PET-OMat-S (machine-learned potential) run on CdHg2STe2 (Cmc2_1, No. 36) finished: lowest zone-center optical phonon frequency (negative if imaginary) = 17.77 cm^-1
optB88-vdW run on TiVN (P3m1, No. 156) finished: D(E) averaged from about 0.2 eV below to about 0.2 eV above EF = 0.415 states/eV per atom, avg. Fermi velocity vF = 2.210 10⁵ m/s
PBE0 run on GdDyV2O8 (I-4m2) finished: net magnetization = 1.00 μ_B/atom
r²SCAN run on La2TiMn3B4 (C222, No. 21) (remark: doubtful: it includes the strain energy of another functional's geometry) finished: formation energy = -0.19 eV per atom
TM run on ZrTi3C2 (P-3m1, No. 164), neutral Zr vacancy (V_Zr), 36-atom supercell (remark: doubtful: the average over energy may be far from the value at the Fermi level itself, and can even change the other way) finished: D(E) averaged from about 0.4 eV below to about 0.4 eV above EF = 0.857 states/eV per atom
GGA-PBEsol run on TaMo2N3 (P-31m, No. 162) finished: lowest zone-center optical phonon frequency (negative if imaginary) = 148.1 cm^-1
PET-OMat-S (machine-learned potential) run on Sc5Si3 (P6_3/mcm, No. 193), Pb dopant on a Si site (Pb_Si), 1/12 substitution finished: energy of substitution = 1.12 eV
r²SCAN run on CsSnSe3 (P-1, No. 2) finished: formation energy = -0.82 eV per atom
HSE run on ZrMnPt2(100) slab (I4/mmm, No. 139), thickness t = 10.0 Å finished: net magnetization = 1.08 μ_B/atom
r²SCAN+D3(BJ) run on MgTe (R-3m, No. 166) finished: calculated band gap = 2.53 eV; vs experimental value: MgTe (phase not stated): band gap = 3.49 eV
HISS run on Cs2PaF7(001) slab (C2/c, No. 15), thickness t = 10.4 Å finished: E_vac − E_VBM = 10.15 eV
r²SCAN run on ZrNi2Si2 (P4/nmm), (100) surface, 3.8 Å film finished: D(E) averaged from about 0.2 eV below to about 0.2 eV above EF = 0.584 states/eV per atom
HSE run on Zn6S5Se (P31m), neutral Se-on-S antisite (site 1 of 2), 36-atom cell finished: calculated largest gap near EF = 3.177 eV, calculated HOMO-LUMO energy gap ΔEHL = 3.177 eV
r²SCAN run on LaPdIn4Ga2 (P4/mmm), neutral O interstitial, 32-atom cell finished: greatest distance moved by any host atom = 0.354 Å
AM05 run on MgHgI2(11-20) slab (R-3m, No. 166), thickness t = 6.1 Å (remark: doubtful: it includes the strain energy of another functional's geometry) finished: surface energy = 0.15 J/m^2
PBEsol+SOC run on Zr2InAl(110) slab (Pmmm, No. 47), thickness t = 10.0 Å finished: calculated band gap = 0.00 eV
r²SCAN run on NaTl2CrCl6(11-20) slab (P-3m1, No. 164), thickness t = 6.9 Å finished: electron affinity χ = 4.33 eV
MACE-MPA-0 (machine-learned potential) run on ScNbN2(11-20) slab (P6_3/mmc, No. 194), thickness t = 7.6 Å finished: surface energy = 2.36 J/m^2
r²SCAN run on WCoGe(10-10) slab (P-62m, No. 189), thickness t = 10.4 Å (remark: doubtful) finished: average nearest-neighbor distance ⟨dNN⟩ = 2.406 Å, film thickness (nucleus to nucleus) = 9.935 Å, shortest nearest-neighbor distance = 2.288 Å
HSEsol run on La3BiO7 (Cmcm, No. 63), Lu dopant on a La site (Lu_La) (7-fold site), 1/12 substitution finished: calculated largest gap near EF = 2.872 eV, calculated HOMO-LUMO energy gap ΔEHL = 2.872 eV
r²SCAN+SOC run on Mg4Au3Ga(110) slab (P4/mmm, No. 123), thickness t = 9.3 Å (remark: doubtful: it includes the strain energy of another functional's geometry) finished: surface energy = 0.85 J/m^2
WC run on UPt (Cmcm, No. 63) (remark: doubtful: this method may have relaxed the cell to another structure than the given one) finished: net magnetization = 0.44 μ_B/atom; vs experimental value: saturation moment per atom = 0.113 μB (CrB type)
PBEsol+DMFT run on CuAu-ordered CuInS2, Cr dopant on an In site (Cr_In), 1/8 substitution finished: largest long-lived d-shell local moment in the paramagnetic state = 3.748 Bohr magnetons, max. d-shell μ_inst = 3.913 Bohr magnetons
LDA run on CoCu3Sn6(001) slab (P2_1/c, No. 14), thickness t = 13.7 Å (remark: doubtful: it includes the strain energy of another functional's geometry) finished: surface energy = 1.11 J/m^2
r²SCAN+rVV10 run on Y2Pt3PdGa2 (P3m1), neutral Ga interstitial, 32-atom cell finished: D(E) averaged from about 0.4 eV below to about 0.4 eV above EF = 0.433 states/eV per atom
LDA run on SnSiTe3 (C2/m) finished: volume = 32.2 Å3/atom
AM05+U+SOC run on Cs2UI2Br4 (I4/mmm, No. 139) (remark: doubtful) finished: me* = 6.70 m_e
HSE run on Ir2Pt2Cu3 (P-1, No. 2) finished: calculated band gap = 0.00 eV
BEEF-vdW run on MgFeF4 (C2/c), (001) surface, 5.3 Å film finished: net magnetization = 0.67 μ_B/atom
HISS run on MgSc2RuC (P4/mmm, No. 123), neutral Mg interstitial (Mg_i), 30-atom supercell finished: D(E) averaged from about 0.4 eV below to about 0.4 eV above EF = 0.274 states/eV per atom
r²SCAN+rVV10 run on Rb2OsF6 (P-3m1, No. 164), neutral Rb vacancy (V_Rb), 27-atom supercell (remark: doubtful: the cell's symmetry or starting geometry may have kept it from a lower structure) finished: largest single-site spin moment (m_max) = 1.335 Bohr magnetons
HSE run on KBiS2 (P-3m1, No. 164), neutral antisite Bi on the S sublattice (Bi_S), relative to the pure elements, supercell of 36 atoms (remark: doubtful: it includes the strain energy of another functional's geometry) finished: defect formation energy = 2.99 eV